gas-phase dissociation disilazane → SiH3NHSiH2 + H by ωB97M-V//ωB97X-D3(BJ) (remark: not checked against measurements) => bond strength (BDE, 0 K) 3.89 eV
reaction 3/2 RhSi(s) + SiH2I2(g) → 1/2 Rh3Si4(s) + 1/2 SiI4(g) + H2(g) by r2SCAN+rVV10//rev-vdW-DF2 (remark: not checked against measurements) => electronic energy change of the reaction, ΔE -0.10 eV, Gibbs free energy of reaction at 200 °C and 1 bar partial pressure of each gas -0.28 eV, Gibbs free energy of reaction at 300 °C and 1 bar partial pressure of each gas -0.31 eV, Gibbs free energy of reaction at 400 °C and 1 bar partial pressure of each gas -0.34 eV
bare monoclinic HfO2(-111), C atom (bonded to 2 H, C and Zn, and to Hf of the surface) of intact adsorbed ZnEt2, coverage 0.76 per nm² by HSE06 ΔSCF on r2SCAN+rVV10 geometries (remark: not checked against measurements) => core-level C 1s binding-energy shift (relative to C bonded to 2 H, C and Zn in gaseous ZnEt2) -0.78 eV
gaseous ReBr5⁺, cation of: rhenium pentabromide by ωB97M-V//ωB97X-D3(BJ) => spin degeneracy of the electronic ground state 2
a-InGaZnO4 with 6.9 OH/nm², reaction O-H* + O-Zr(NEtMe)3* → (O)2Zr(NEtMe)2* + HNEtMe (later ligand exchange; following O-H* + Zr(NEtMe)4 → O-Zr(NEtMe)3* + HNEtMe; the grafted Zr is bonded to one O and one OH of the surface), surface supercell of 1.16 nm² by r2SCAN+rVV10 (remark: not checked against measurements; one patch of a glass that a learned potential made) => reaction energy to the separated products at the best site found 0.49 eV
bond scission in a free Nb(NH2) molecule yielding Nb and NH2 by B2GP-PLYP-D3(BJ)//ωB97X-D3(BJ) (remark: not checked against measurements) => bond strength (BDE, 0 K) 3.91 eV
a-SiO2 (4.1 OH/nm²), reacted HfCp(NMe2)3 (turned into C11H24HfN3 (with H from the slab, on O)), coverage 0.69 × 10¹⁴ cm⁻² by r2SCAN on r2SCAN+rVV10 geometries (remark: one small patch, and a learned potential made the glass; the surface is metastable, as it has a lower form; other products may be lower) => vacuum level with the adsorbate relative to that of the adsorbate-free surface -0.48 eV
Ni5SrP3 [#63], crystal structure from r2SCAN, cell edges a, c, b in order of increasing length by DFT (PBEsol) => ⟨vF⟩ 2.91 ×10⁵ m/s